Calculated properties

Na2SmAcTe4 (P2/m, monoclinic)
functional: HSE06
remark: 4f levels left out
theoretical energy gap: 2.0 eV

Rb3CeSc2Se6 (C2/m, monoclinic)
functional: HSE06
theoretical energy gap: 2.5 eV